First-principles data

MACE-MPA-0 (machine-learned potential) run on InIr2Nb2 (space group No. 127), Ge substituting for In, 1 out of 6 finished: substitutional energy = 0.2 eV
vdW-DF2 run on Ge4Ni3Rh (space group No. 6), neutral Ni vacancy defect (site 1 of 3), 32 atoms/cell finished: mean density of states in a window of roughly ±0.4 eV centred on E_F = 0.364 states/eV per atom
r²SCAN+rVV10 run on FePb2C6N6 (space group P-3), sheet, 1 layer finished: energy of cleavage = 0.7 J/m²
PBEsol run on (10-10) CoNb surface (space group No. 194), film 4.3 angstroms in thickness finished: mean nearest-neighbor separation = 2.459 angstrom, distance between the top and bottom atomic planes of the slab = 2.934 angstrom, minimum nearest-neighbour distance = 2.290 angstrom
SevenNet-l3i5 (machine-learned potential) run on V11Cr (space group Cmmm), (010) surface, 6.3 Å film finished: surface energy γ = 2.6 J/m²
PET-OMat-S (machine-learned potential) run on (100) NiS2 surface (space group No. 58), film 4.5 angstroms in thickness finished: surface energy γ = 0.6 J/m²
PBEsol run on Li2SiZn (space group No. 216) finished: formation energy per atom = -0.3 eV per atom
PET-MAD-S 1.6 (machine-learned potential) run on AgAuMgSr (space group No. 160), Hf substituting for Sr, 1 out of 13 finished: substitutional energy = 1.7 eV
PBEsol run on CsBr2 (space group I4/mmm), (110) surface, 13.8 Å film finished: surface energy γ = 0.1 J/m²
MACE-MPA-0+D3(BJ) (machine-learned potential) run on W3SeS5 (space group Cm) finished: average volume per atom = 18 Å³/atom
MEAM (force field) run on Mn3Fe6Co2Ni4 (space group P-1) finished: Hill-averaged shear modulus G_H = 57.10 GPa, Young's modulus E in the Hill approximation = 154.5 GPa, maximum phonon frequency at Γ (simulation cell) = 282.0 cm⁻¹, MnFe2Co2–MnFe2Ni2 mixing energy (R-3m endmembers as reference) = -3.159 meV per atom, Poisson's ratio ν_H in the Hill approximation = 0.353, longitudinal wave speed c_L in a polycrystal = 5.560 km/s
HSE06 run on SiTaW (space group No. 62), neutral Si vacancy defect, 24 atoms per supercell, pure elements as reference (remark: doubtful: it includes the strain energy of another functional's geometry) finished: defect formation energy = 2.5 eV
r2SCAN run on Al4AuPdY2 (space group No. 38) finished: formation energy per atom = -0.8 eV per atom
r²SCAN+SOC run on Ti6CSb (space group R-3), Bi substituting for Sb, 1 in 4 (remark: doubtful: it includes the strain energy of another functional's geometry) finished: substitutional energy = 1.1 eV
r2SCAN run on CrLiO4Rb (space group No. 159), F substituting for O (5-fold site), 1 out of 24 (remark: doubtful: the run may have ended in a false, metastable or unconverged electronic or spin state) finished: computed width of the largest electronic gap close to E_F = 2.681 eV, computed HOMO-LUMO gap = 0.000 eV
r²SCAN+D3(BJ) run on SnWMoSe6 (space group Cm) finished: formation energy per atom = -0.4 eV per atom
PBEsol run on BiInOSc4 (space group No. 11), Ta substituting for Sc (site 1 of 3), 1 out of 16 finished: substitutional energy = 2.5 eV
rVV10 run on WMoSSe3 (space group Pmc21), sheet, 1 layer finished: formation energy per atom = -0.5 eV per atom
HSE06+D3(BJ) run on Hf2TiSe4Te2 (space group Cm), sheet, 1 layer (remark: doubtful: it includes the strain energy of another functional's geometry) finished: formation energy per atom = -1.1 eV per atom
MACE-MPA-0 (machine-learned potential) run on Pb4Se3Te (space group No. 12), neutral Te on the Pb site (site 1 of 5), 32 atoms per supercell, pure elements as reference finished: defect formation energy = 1.7 eV
PBEsol run on Ga5In3P8 (space group No. 8), Si substituting for Ga (site 2 of 5), 1 out of 15 (remark: doubtful: the moment doesn't fit the electron count, so bands are partly filled on this k-mesh) finished: total spin magnetic moment of the cell = 0.555 μ_B, maximum spin magnetic moment on a single atom = 0.038 μ_B
LDA run on S4Se4TaW3 (space group No. 25), Sb substituting for Se (next to 3 W), 1 out of 8 finished: mean density of states in a window of roughly ±0.4 eV centred on E_F = 0.450 states/eV per atom
evGW@r²SCAN run on K2MnCl6 (space group Fm-3m) finished: computed bandgap = 4.4 eV
AM05 run on Fe2Hf3In (space group No. 123), neutral Hf on the Fe site, 24 atoms per supercell, pure elements as reference (remark: doubtful: it includes the strain energy of another functional's geometry) finished: defect formation energy = 2.6 eV